1. CdSnGeAsP (P1): DFT-r2SCAN bulk-to-shear modulus ratio 1.89, longitudinal sound velocity 4.20 km/s, transverse sound velocity 2.34 km/s, average speed of sound 2.60 km/s, Debye temperature T$_D$ 268 K, theoretical minimum κ$_L$ 0.59 W/(m K)
2. LiEuMo$_2$O$_8$ (P2/c): DFT-r2SCAN shortest Mo–O distance 1.76 angstrom, shortest Li–O distance 2.03 angstrom, shortest Eu–O distance 2.25 angstrom
3. RaPbI$_4$ (C2/m): r2SCAN+rVV10 volume 48.4 A^3/atom
4. C$_{10}$H$_{13}$ClO$_2$ (P2$_1$): r2SCAN+rVV10 C 2p PDOS per atom integrated over occupied states 2.8, VBM-referenced center of mass of the occupied C 2p partial DOS -5.24 eV, H 1s PDOS per atom integrated over occupied states 0.7, VBM-referenced center of mass of the occupied H 1s partial DOS -5.34 eV, O 2p PDOS per atom integrated over occupied states 4.2, VBM-referenced center of mass of the occupied O 2p partial DOS -4.49 eV
5. Hf$_2$SnC MAX phase (P6$_3$/mmc): DFT-r2SCAN real permittivity ε′ at 633 nm 3.4, imaginary permittivity ε″ at 633 nm 16
6. Ca$_2$Mg$_5$Ag$_4$ (Fmmm): DFT-r2SCAN imaginary part of the interband dielectric function at 0.5 eV 97, imaginary part of the interband dielectric function at 0.75 eV 48, imaginary part of the interband dielectric function at 1 eV 29, imaginary part of the interband dielectric function at 1.25 eV 23, imaginary part of the interband dielectric function at 1.5 eV 17, imaginary part of the interband dielectric function at 2 eV 8.8
7. RaLaAlO$_4$ (P2$_1$2$_1$2$_1$): DFT-r2SCAN O 2p PDOS per atom integrated over occupied states 5.1, VBM-referenced center of mass of the occupied O 2p partial DOS -1.42 eV
8. RbPbMoF$_6$ (Imma): r2SCAN+U formation energy -2.77 eV/atom
9. Ti2NbV (F-43m): DFT-r2SCAN Curie point temperature 1130 K, magnetic ordering temperature in the mean-field approximation 1500 K, magnon band width 326 meV
10. Rb$_2$Y$_2$ZrSe$_6$ (C2/m): r2SCAN+rVV10 shifted to the HSE06 gap RI (λ = 589 nm, ⊥ ab plane) 2.38, a-axis refractive index at 589 nm 2.69, n (E ∥ b, λ = 589 nm) 2.70
11. Sr$_2$ZnAl$_3$ (Pmm2): DFT-r2SCAN unscreened intraband plasma energy 4.47 eV, smallest principal Drude plasma energy ħω_p 3.09 eV, lowest plasmon energy ħω_pl 11.59 eV, −ε$_1$/ε$_2$ at 633 nm 0.54, percentage of solar radiation absorbed by an opaque slab 41 %, daylight transmission at 10 nm thickness 43 %
12. BiVO$_3$ (P2$_1$/c): r2SCAN+U electron band mass 5.50 m0
13. Ag$_5$AuIn$_2$ (Pbam): DFT-r2SCAN In-site V$_{zz}$ -1.35 ×10²¹ V/m², In quadrupolar asymmetry parameter η$_Q$ 0.43, magnitude of C$_Q$(In) 25.2 MHz, maximum indium nuclear quadrupole resonance (NQR) frequency 4.13 MHz
14. GdPd$_2$Ga (Pnma): DFT-r2SCAN net magnetic moment μ 1.83 μB/atom
15. Er1 Fe2 Ge2 (#139): DFT-r2SCAN single-crystal elastic constant C11 172 GPa, single-crystal elastic constant C12 100 GPa, single-crystal elastic constant C13 75.8 GPa, single-crystal elastic constant C33 200 GPa, single-crystal elastic constant C44 56.8 GPa, single-crystal elastic constant C66 85.3 GPa
16. Sr2Mg (I4/mmm): DFT-r2SCAN single-crystal elastic constant C11 27.4 GPa, single-crystal elastic constant C12 8.9 GPa, single-crystal elastic constant C13 12.4 GPa, single-crystal elastic constant C33 23.2 GPa, single-crystal elastic constant C44 13.5 GPa, single-crystal elastic constant C66 14.3 GPa